compound  symmetry  system  functional  magnetic moment [μB/atom]
Fe4CoPd2Ni  I4/mmm  -  r2SCAN  1.9
CuFeS2  I-4  +3% [001] uniaxial strain  HSE06  0.0